Computed values

Zn2MgSr (space group R-3m, No. 166), (11-20) surface, 9.2 Å thick film by DFT-LDA → work function 3.58 eV
MoPt5 (space group Cmmm), (010) surface, 11.8 Å film by r²SCAN → density of states within about 0.2 eV of the Fermi level 1.213 states/eV per atom
In6NiRh5 (space group P2/m, No. 10) by GGA-PBEsol → volume 16.0 Å³/atom
wurtz-kesterite SnCoLi2S4 by vdW-DF2 → largest spin moment on one atom 2.268 μB
CaPtP (space group P-6m2), (11-20) surface, 10.0 Å film by HISS (remark: doubtful) → density of states within about 0.2 eV of the Fermi level 0.240 states/eV per atom
Bi3SbTe2 (space group C2/c, No. 15), (010) surface, 20.9 Å thick film by SevenNet-0 (machine-learned potential) → surface energy 0.13 J/m2
zirconium monotelluride (space group P-6m2, No. 187) by vdW-DF3-opt2 → density of states within about 0.4 eV of the Fermi level 0.288 states/eV per atom
TiWNb2C4 (space group R3m, No. 160), (11-20) surface, 7.7 Å thick film by BEEF-vdW → density of states within about 0.2 eV of the Fermi level 0.512 states/eV per atom